First-principles data

Task: estimate the HSE06 result for an In atom (bonded to 5 O at 2.03 to 2.20 Å; 4.3 Å from the defect's centre; 1.4 Å into the amorphous InGaZnO4 from the interface) at an O vacancy with added H (charge +3; 0.3 Å into the amorphous InGaZnO4 from the interface) in a stack of a-SiO2/a-InGaZnO4 stack (model 2) (remark: one small model of the interface; includes a wider rearrangement of the stack; atoms move off their sites; the passivant doesn't stay bonded at the defect).
Answer: ground-state IAO charge of In 1.30 e